Within rev-vdW-DF2, the band of the antisymmetric deformation of CH3 bonded to three Mo (the higher in wavenumber of 2 such; one mode per cell) at the reacting site before the step Me* → CH2* + H* (earlier: Me is adsorbed alone) on bare Mo(110) surface (supercell cross-section 1.1 nm²) (remark: such values missed their lab check in r2SCAN+rVV10) is found to have a harmonic vibrational frequency of 1300 1/cm.
Within r2SCAN, a Ga atom (neighbours O at 1.84, 1.85 and 1.85 Å; H at 1.56 Å; nearest metal Ga at 2.96 Å; 1.56 Å from the defect) at interstitial H (charge -1; as H on metal; nearest metals Ga at 1.6 Å, Zn at 1.8 Å, Ga at 3.1 Å, In at 3.2 Å and Ga at 3.3 Å) in a-In–Ga–Zn–O with cation ratio In:Ga:Zn = 1:3:2 (remark: not checked against measurements; a learned potential made the glass; usually not the lowest form at this charge; without the cell's charged background, about 0.2 eV higher per unit of positive charge; with the core hole its sign may differ) is found to have an initial-state gallium 1s core-electron binding energy minus its mean value in the film without defects of 0.11 eV and an initial-state ΔBE(Ga 1s) vs. the same atom without the defect of 0.28 eV.
Osmium on the tin site in rutile stannic oxide (charge +3, spin 1/2, about D2h symmetry, nucleus: O with 1 Os at 1.89 Å and 2 Sn at 2.18 to 2.23 Å, 1.89 Å from the atom with the most spin, mean of 4 alike) was studied in r²SCAN on HSE06 geometries, where its ¹⁷O quadrupole coupling constant equals -2.75 MHz and its spin density integrated over the atom's Voronoi cell equals 0.059 electrons.
Within r²SCAN+rVV10, polar orthorhombic (Pca21) HfO2 with N on 3.12% of the anion sites and compensating vacancies on 1.56% of the O sites (clamping: polar-phase (111) plane at +2% biaxial strain, orientation: lowest in energy for this phase, cell: Hf32O61N2) is found to have an average Bader charge per Hf atom of 2.72 e, an average Bader charge per O atom of -1.37 e and an average Bader charge per N atom of -1.74 e.
Within DD-PBE0 on HSE06 geometries, molybdenum in an interstitial position in α-aluminum oxide (charge +1, spin 1/2, about Ci symmetry, nucleus: Al with 6 O at 1.84 to 1.97 Å, 3.69 Å from the atom with the most spin, mean of 2 alike) is found to have an aluminum-27 nuclear quadrupole coupling eQV_zz/h of -2.98 MHz and a spin density integrated over the atom's Voronoi cell of 0.002 electrons.
Within ωB97M-V/SMD//B3LYP-D4, the reaction of H3O⁺(aq) with the SiO2 model cluster SiF3-OSi(OH)3 that hydrolyzes the Si–O bond (with 4 extra explicit water molecules and 1 M etchant, via an associative route) (remark: this method missed its lab check; probably too high, as the hydronium must stay beside the bond) is found to have an electronic complexation energy (reactant complex minus separated reactants) of -44.8 kJ/mol, an electronic energy of the first transition state (Si-O bond formation) relative to the separated reactants of -37.7 kJ/mol, a ΔEel (separated reactants → INT1 adduct) of -49.3 kJ/mol, an electronic energy ΔE of the second TS (transfer of H) measured from the separated reactants of -35.5 kJ/mol, an Eel(INT2, adduct) − Eel(separated reactants) of -51.7 kJ/mol and a third-step (H transfer) transition-state electronic energy relative to the reactants at infinite separation of -20.6 kJ/mol.
the reaction Cu(cyclo[CH2CH2CHCHCH2CHCHCH])(hfac)* → Cu(hfac)* + cyclo[CH2CH2CHCHCH2CHCHCH]* on Al/Cu-terminated θ-CuAl2(101) (hfac: hexafluoroacetylacetonate) was studied in harmonic transition-state theory on optB88-vdW//rev-vdW-DF2 (remark: the same calculation in rev-vdW-DF2 missed its lab check on barriers; a bond is so stretched that an adsorbate may be little more than its pieces), where its base-10 logarithm of the forward reaction rate constant in s⁻¹ at 200 °C equals 9.5, its base-10 logarithm of the forward reaction rate constant in s⁻¹ at 300 °C equals 10.0 and its base-10 logarithm of the forward reaction rate constant in s⁻¹ at 400 °C equals 10.4.
an unsupported (101) nanosheet comprising 8 cationic layers of orthorhombic Pca21-Hf0.5Zr0.5O2 (P ∥ c, alternating Hf/Zr planes, unpassivated) was studied in r²SCAN on r²SCAN+rVV10 geometries (remark: not checked against measurements; it may have no barrier to the lower form; only metastable), where its vacuum level of the positively polarized surface relative to the negatively polarized surface equals -2.13 eV.
the aqueous cleavage of the Si-O bond of Si(CH3)2-O in the ring Si(CH3)2O(SiH2O) (a cluster model of a low-k organosilicate) by water (helped by H3PO4) (with 3 extra explicit water molecules and 1 M etchant, via an associative route) was studied in LC-ωPBE-D3(BJ)/SMD//B3LYP-D4 (remark: this method missed its lab check; the change with temperature is unreliable), where its log10 of the per-bond transition state theory rate in s⁻¹ at 80 °C in 1 M etchant equals 4.8 and its log10 of the per-bond transition state theory rate in s⁻¹ at 160 °C in 1 M etchant equals 4.4.
Within LDA, the bilayer of WSSe (Se-W-S from the bottom) over WSSe (S-W-Se from the bottom) along the sliding path from AbA BcB to AbA CaC (ε_biaxial = +4%, registry given bottom first, anions in caps) (remark: not checked against measurements; the LDA lacks long-range dispersion) is found to have a binding energy between the layers of 12.55 meV Å⁻².
an isolated ZnO(0001) slab of 7 cation planes built from the P6_3mc wurtzite phase (2×2 cell, with 2 × (OH⁻ added on the positive face and H⁺ added on the negative face), doped with 1 Ga for Zn and 1 N for O per 36 Å² cell, dopants in the outermost cation layer at the polarization's positive face) was studied in r²SCAN+rVV10 (remark: not checked against measurements), where its d_min(Ga–N) equals 3.72 Å and its average change in bond vectors far from the dopants equals 0.01 Å.
Within r²SCAN+rVV10, a surface Ta atom (bonded to 10 Ta, and to 3 C and N of the adsorbate; 0.1 Å above the adsorbate-free surface's top heavy atom) beside intact adsorbed pyridine on pristine Ta(110) (0.81 nm⁻² coverage) is found to have a shortest Ta–Ta bond length of 2.80 Å, a longest Ta–Ta bond length of 3.47 Å, a smallest r(Ta–C) to the adsorbed species of 2.27 Å, a d_max(Ta–C_ads) of 2.42 Å and an interatomic distance of the Ta-N bond (substrate to adsorbate) of 2.29 Å.
the reaction Rh(acac)(cod)* → Rh(CH3C(O)CHC(CH2)O)(cod)* + H* on Rh(211) precovered with 7.9 O per nm² (1.78 nm² cell, acac: acetylacetonate, cod: 1,5-cyclooctadiene) was studied in r²SCAN+rVV10//rev-vdW-DF2 (remark: the same calculation in rev-vdW-DF2 missed its lab check on clean surfaces' barriers; the slab's lower magnetic state isn't used), where its energy of the activated complex relative to the reactant in the gas phase equals -0.62 eV.
tetragonal (P42/nmc) Hf0.25Zr0.75O2 doped with 3.12 at.% Si (cation basis) (unstressed, disorder represented by a single Zr24Hf7SiO64 quasirandom cell) was studied in LDA (remark: the same calculation in r2SCAN+rVV10 missed its lab check), where its mean static dielectric constant at fixed strain equals 35.9, its lowest principal static dielectric constant at constant strain equals 23.0, its second-largest principal static permittivity at constant strain equals 42.0 and its maximum principal static dielectric constant, strain-clamped equals 42.8.
Within PBEsol, a 2-atom In cluster on bare TaC(100) (lowest form found, unreacted with the surface) (remark: the same calculation in r2SCAN+rVV10 missed its lab check) is found to have a binding energy per atom relative to isolated adatoms (positive = bound) of 0.26 eV, a dissociation energy for loss of one atom as an isolated adatom of 0.52 eV and a cohesive energy per atom of the adsorbed cluster, including its bonding to the surface, vs. free atoms (positive = bound) of 2.75 eV.
Within r²SCAN+rVV10, a w-ZnO(0001) capacitor (Mo(110) electrodes, shorted, V = 0) (8 cation planes thick, bcc Mo strained to fit the film, single domain, at the interface that the polarization points toward) (remark: not checked against measurements; an interface reacted; the film reconstructed here) is found to have a N_contacts/A for O(film)–Mo(electrode) of 13.3 per nm², a min. contact length (film O to electrode Mo) of 2.05 Å, an average length of interfacial contacts between O atoms of the film and Mo atoms of the electrode of 2.12 Å, a N_contacts/A for Zn(film)–Mo(electrode) of 31.0 per nm², a min. contact length (film Zn to electrode Mo) of 2.67 Å and an average length of interfacial contacts between Zn atoms of the film and Mo atoms of the electrode of 2.89 Å.
the F-43m GaP host with carbon incorporated at 3.12% of the phosphorus lattice positions (7.7×10²⁰ cm⁻³) (periodic charge-neutral doping, pristine r2SCAN lattice constants, SOC not included) was studied in r2SCAN (remark: not checked against measurements), where its doped-to-undoped band velocity ratio at the Fermi surface, corrected for supercell band folding equals 0.98, its retained spectral weight (unfolded band, Fermi surface) equals 98 %, its C character of the band at the Fermi surface equals 2.1 % and its replaced-atom character of the undoped band at the Fermi surface equals 2.3 %.
Within r2SCAN, vanadium diffusing by the vacancy mechanism in Al3Ni2 [P-3m1, trigonal] (Al-site substitutional–vacancy pair, vacancy also on the Al site) (remark: not checked against measurements) is found to have a binding energy of the solute–vacancy pair (positive values mean binding) of 0.08 eV.
A germanium–copper defect pair (Ge_Si–Cu_i) in quartz (silicon dioxide) [P3_221, trigonal] (charge 0, spin 1/2, about C1 symmetry, nucleus: Ge with 4 O at 1.76 to 2.09 Å and 1 Cu at 2.33 Å, part of the defect, 2.33 Å from the atom with the most spin) was studied in HSE06 (remark: this charge is never the stable one; the isotropic part lacks core polarization), where its isotropic ⁷³Ge hyperfine constant equals -439 MHz and its ⁷³Ge anisotropic hf coupling A_aniso (A∥ = A_iso + 2A_aniso) equals -10.4 MHz.
Within BEEF-vdW on rescaled rev-vdW-DF2 geometries, subsurface H_i in Nb(110) (1.6 H/nm², most stable site at a depth of 2.15–4.3 Å) is found to have an absorption energy per H atom with respect to H2 gas (negative when exothermic) of -0.25 eV.
Within r²SCAN on HSE06 geometries, a bismuth–carbon defect pair (Bi_Ge–C_Ge) in germanium-I (at the measured lattice, charge 0, spin 1/2, about C3v symmetry, nucleus: Ge with 4 Ge at 2.45 Å, 8.37 Å from the atom with the most spin, mean of 3 alike) is found to have a spin density integrated over the atom's Voronoi cell of 0.015 electrons.
the aqueous cleavage of the Si-O bond of Si(OH)F2-OSiH3 (a cluster model of SiO2) by water (no further explicit waters, etchant at 1 mol/L, associative path) was studied in r²SCAN-D4/SMD//B3LYP-D4 (remark: this method missed its lab check; the change with temperature is unreliable), where its common logarithm of the transition-state theory (TST) rate per bond per second in pure water at 80 °C equals -4.4 and its common logarithm of the transition-state theory (TST) rate per bond per second in pure water at 160 °C equals -2.1.
the reaction AlH2(Me-amd)* → AlH2* + Me-amd* on Al-terminated NiAl(100) (Me-amd: N,N'-dimethylacetamidinate) was studied in harmonic transition-state theory on optB88-vdW//rev-vdW-DF2 (remark: the same calculation in rev-vdW-DF2 missed its lab check on barriers; the barrier may be far too high, as the path may not begin at the reactant's lowest pose), where its base-10 logarithm of the forward reaction rate constant in s⁻¹ at 200 °C equals 4.9, its base-10 logarithm of the forward reaction rate constant in s⁻¹ at 300 °C equals 6.5, its base-10 logarithm of the forward reaction rate constant in s⁻¹ at 400 °C equals 7.7, its log10(k_rev/s⁻¹) at 300 °C, per site at unit coverages equals 6.6 and its log10 of the reactive uptake coefficient per gas-surface collision at T = 300 °C equals 0.0.
interstitial hydrogen in amorphous indium silicon zinc oxide (In:Si:Zn = 3:1:2) (Fermi energy at EC, chemical potential set by ½H2) was studied in DD-PBE0 (remark: a learned potential made the glass; the activation energy is too high, to judge by measurements on In-Ga-Zn oxides), where its sample-to-sample σ of the lowest-site formation energy plus long-range migration barrier, q = +1 equals 0.09 eV.